Calculated properties

With r2SCAN+rVV10 with HSE06 band edges, we obtain for a cubic NbRuSb(100)/tetragonal Ca4As2O(001) junction an Ev(film) - Ev(substrate) of 1.03 eV and an Ec(film) - Ec(substrate) of 0.16 eV.